MgSnO₃ [R-3, rhombohedral], R-3 configuration, 38% heteroatomic pairs
functional: revPBE+D3
remark: doubtful: it includes the strain energy of another functional's geometry
energy relative to the R-3 order with 25% unlike pairs: 70.86 meV/atom